At the transition-state theory on HSE06-D3(BJ)//r2SCAN+rVV10 level, the etch step (*N)2(*NH)Ge(NH2) + HF(g) + H2O(g) → (*N)2(*NH)GeF + H2O(g) + NH3(g) (HF replacing NH2, with H2O as the proton's relay; Ge in place of the reacting Si atom) on β-Si3N4(0001) with 6.0 NH2 and 6.0 NH per nm² (1.50 nm² cell) (remark: r2SCAN+rVV10 missed its lab check on barriers) shows a base-10 logarithm of the first-order rate constant in s⁻¹ for reaction of the adsorbed reactant at 25 °C of -5.4, a base-10 logarithm of the first-order rate constant in s⁻¹ for reaction of the adsorbed reactant at 250 °C of 2.4 and a base-10 logarithm of the first-order rate constant in s⁻¹ for reaction of the adsorbed reactant at 600 °C of 6.6.
According to transition-state theory on HSE06-D3(BJ)//r2SCAN+rVV10, the reaction O-H* + AlMe3 → O-AlMe2* + CH4 (first ligand exchange) on α-quartz SiO2(0001) with 9.7 geminal silanols per nm² (1.44 nm² cell) (remark: r2SCAN+rVV10 missed its lab check on barriers) has a log₁₀ of the first-order rate constant for reaction from the adsorbed state, in s⁻¹, at 300 °C of 7.7 and a log₁₀ of the first-order rate constant for reaction from the adsorbed state, in s⁻¹, at 400 °C of 8.4.
At the transition-state theory on r2SCAN+rVV10 level, the reaction GeH3SiH3(g) + H* → GeH3* + SiH4(g) (exchange with a surface group; the molecule's Ge atom gives one of its own H atoms to the leaving group, and takes the surface's) at a surface Si atom on 2×1-reconstructed silicon (001) surface passivated with hydrogen (2.36 nm² surface cell) (remark: not checked against measurements) shows a log10 of the first-order rate constant in s⁻¹ for barrier crossing from the adsorbed state at 800 °C of 6.0.
At the transition-state theory on HSE06-D3(BJ)//r2SCAN+rVV10 level, the reaction AsH2* + H* → AsH* + H2(g) (elimination from an adsorbed fragment; the group's H leaves with the other site's H) at the two atoms of one dimer (Ge-AsH2 and Ge-H) on H/Ge(001)-(2×1), H-covered everywhere but the reaction site (surface cell area 2.56 nm²) (remark: not checked against measurements) shows a log10(k/s⁻¹) at 300 °C of -1.5, a log10(k/s⁻¹) at 400 °C of 0.9 and a log10(k/s⁻¹) at 500 °C of 2.6.